Calculated properties

## Ni4Sn3Sb (Pmm2), (010) surface, ending in half a plane of Ni over 2 Sn
DFT (r2SCAN) results
workfunction: 3.97 eV

## SrSn(PO$_4$)$_2$ (C2/c, No. 15), (20-1) surface plane, top layer a half-occupied layer of Sr, then O, from the bulk band edges
hybrid DFT (HSE06) results
IP: 8.14 eV

## MAX-phase Hf$_2$AlC, V$_{Al}^{0}$ defect, Al-rich
DFT (r2SCAN) results
energy of formation: 2.92 eV

## MoS2 (P63/mmc), H migration by the interstitial mechanism, bulk 2H, charge -1
DFT (r2SCAN) results
migration energy in the (0 0 1) plane: 0.29 eV
upper-bound estimate of the three-dimensional migration energy barrier: 1.19 eV